{"compound": "B for Si in plane 1 (site 3, with 4 Ti and 2 Si as neighbours) at a contact of amorphous Ti0.50Si0.50 on Si, sample 7", "method": "r²SCAN (our DFT code, on VASP's structure)", "segregation energy relative to the bulk [eV]": -0.19, "electron injection barrier shift [eV]": 0.09}
{"compound": "Sn for Si in the film (site 1, with 6 Ti and 2 Si as neighbours) at a contact of amorphous Ti0.50Si0.50 on Si, sample 11", "method": "r²SCAN (our DFT code, unrelaxed, k points: 4, spin orbit: False)", "segregation energy relative to the bulk [eV]": 0.56, "electron injection barrier shift [eV]": 0.004}
{"compound": "P substituting for Si in atomic layer 1 (site 1, coordinated by 1 Ti, 1 Ge and 2 Si) in sample 3 of an amorphous Ti0.50(Si,Ge)0.50 contact on Si0.5Ge0.5", "method": "r²SCAN (VASP, unrelaxed, k points: 2)", "segregation energy relative to the bulk [eV]": -1.06, "electron injection barrier shift [eV]": -0.170}
{"compound": "wide sample 7 of an amorphous Ti0.50Si0.50 contact on Si with Sb at interstitial site 2 of the film (neighbours: 3 Ti, 6 Si)", "method": "HSE06 with spin–orbit coupling", "segregation energy relative to the bulk [eV]": -0.62, "electron injection barrier shift [eV]": 0.055}
{"compound": "Ga substituting for Si in atomic layer 1 (site 2, coordinated by 1 Ti, 2 Ge and 2 Si) in sample 2 of an amorphous Ti0.33(Si,Ge)0.67 contact on Si0.5Ge0.5", "method": "HSE06 with spin–orbit coupling", "segregation energy relative to the bulk [eV]": -0.53, "electron injection barrier shift [eV]": 0.120}
{"compound": "As for Si in the film (site 1, with 4 Ti and 1 Si as neighbours) at a contact of amorphous Ti0.50Si0.50 on Si, sample 1", "method": "HSE06 with spin–orbit coupling", "segregation energy relative to the bulk [eV]": -1.15, "electron injection barrier shift [eV]": 0.002}
{"compound": "As substituting for Ge in an amorphous Ti0.62(Si,Ge)0.38 contact film on Si0.5Ge0.5 (sample 1, site 7, 8 Ti and 1 Si neighbors)", "method": "HSE06 (VASP, unrelaxed, k points: 2)", "segregation energy relative to the bulk [eV]": -1.46, "electron injection barrier shift [eV]": -0.001}
{"compound": "wide model 7 of the a-Ti0.50Si0.50/Si interface with S_Si in plane 4 (site 8, 4 Si in the first shell)", "method": "HSE06 with spin–orbit coupling", "segregation energy relative to the bulk [eV]": -0.86, "electron injection barrier shift [eV]": -0.528}